Computed values

formula & system & theory & remark & dissociation energy into 2 separate interstitial H atoms 4.1 Å into amorphous Al2O3 (positive if bound), Fermi level at midgap in amorphous InGa3Zn2O8 [eV] \\
\hline
V_O + 2 H near the a-Al2O3/a-InGa3Zn2O8 interface & z = 0.7 Å into amorphous Al2O3, with z = 0 at interface 1 & r²SCAN & one site in one model; a lower structure may be missing; the passivant doesn't stay bonded at the defect; binding against interstitial H probably comes from the glass's unlike sites, not an attraction; includes a wider rearrangement of the stack; an unsure charge correction; not checked against measurements & 0.40 \\